Simulation summary

INT2 for Ta–O bond cleavage in TaO(OH)2-OTaO(OH)2 (Ta2O5 cluster model) by aqueous H2PO4⁻ (3 further explicit waters, etchant at 1 mol/L, a path on which the metal first binds the new group; at this point: with the bond whole and a new group other than water on the metal) was studied in ωB97M-V/SMD//B3LYP-D4, where its WBI(Ta–O_leaving) equals 0.46.
interstitial hydrogen near the interface of a HfO2/SiO2 stack on Si0.75Ge0.25(001) strained to the Si lattice (0.3 Å into the amorphous SiO2 from interface 4, the lower (001) face of Si0.75Ge0.25 against SiO2, bonded to 1 O at charge +1, bonded to 1 Si at charge -1) was studied in HSE06 (remark: one site in one model; its depth differs with its charge), where its net spin magnetic moment in charge state +1 equals 0.00 μB, its length of the shortest bond formed by the H atom, with O, charge state +1 equals 0.976 Å and its atomic charge of H in the intrinsic atomic orbital basis, charge state +1 equals 0.40 e.
Within LC-ωPBE-D3(BJ)/SMD//B3LYP-D4, Si–O scission in Si(OH)3-OH by H3PO4(aq) (2 extra explicit H2O, [etchant] = 1 M, associative pathway) (remark: this method missed its lab check) is found to have a Gibbs energy change ΔG for forming the prereaction complex from the separated reactants at 25 °C of 14.9 kJ/mol, a Gibbs free energy of the first transition state (Si-O bond formation) relative to the separated reactants at 25 °C of 44.5 kJ/mol, a ΔG(INT1, adduct) at 25 °C relative to separated reactants of 39.7 kJ/mol, a Gibbs free energy of the second transition state (H transfer) relative to the separated reactants at 25 °C of 51.1 kJ/mol, a relative Gibbs energy of the adduct INT2 (25 °C, separated reactants as zero) of 40.7 kJ/mol and a relative Gibbs energy of TS3 (Si-O scission, 25 °C, separated reactants = 0) of 43.3 kJ/mol.
Within r2SCAN, OH-decorated Si dangling bond with three Si back-bonds near the Al2O3/Si(001) interface (0.6 Å inside the Si from interface 2, where its bottom (001) surface meets Al2O3) (remark: one site in one model; shallow levels aren't counted; a lower structure may be missing; its depth differs with its charge) is found to have a q for all EF within the Si band gap of 0.00 e.
Within r2SCAN, an O atom (bonded to 1 In and 3 Zn; 2.73 Å from the defect) at interstitial H (charge -1; as a hydroxyl; nearest metals Zn at 2.4 Å, In at 2.5 Å, Zn at 2.6 Å, In at 2.7 Å and Zn at 2.7 Å) in amorphous In-Zn oxide (In:Zn = 1:2) (remark: such values missed their lab check; a learned potential made the glass; it may ionize in a larger cell; metals trap two of the electrons, and in HSE06 such forms are almost never as stable as charge +1) is found to have an oxygen-17 quadrupolar coupling C_Q of 0.84 MHz and a quadrupolar asymmetry of 0.74.
As on Si's site next to B on C's site in 4H-SiC [P63mc] (4H polytype, charge +1, spin 1/2, on the quasi-cubic site of C and the quasi-cubic site of Si, about C1 symmetry) was studied in DD-PBE0 on HSE06 geometries (remark: probably depends on the cell's size), where its net unpaired spin on all arsenic atoms combined equals 0.00 electrons, its net unpaired spin on all boron atoms combined equals 0.26 electrons, its net unpaired spin on all carbon atoms combined equals 0.58 electrons and its net unpaired spin on all silicon atoms combined equals 0.16 electrons.
HfS2, P-3m1 phase, with 5.56% of S replaced by Br (1.7 × 10^21 cm^-3) (ordered uncharged dopants in a bulk layered crystal, r2SCAN+rVV10-optimized lattice of the undoped material, spin-orbit effects ignored) was studied in TASK on r²SCAN+rVV10 geometries (remark: not checked against measurements), where its height of the Fermi level above the conduction band bottom for rigid-band doping of the pure crystal to the same free-electron density equals 0.189 eV and its N(EF) of the undoped host with rigid bands filled to the same electron concentration equals 1.6e+22 per eV per cm³.
Within PBEsol on HSE06 geometries, In on Sn's site next to Nb on Sn's site in rutile SnO2 [P42/mnm] (charge +1, spin 1/2, about Cs symmetry, nucleus: Sn with 6 O at 2.06 to 2.08 Å, 3.7 Å from the atom with the most spin) is found to have a Voronoi atomic spin population ρ of -0.001 electrons.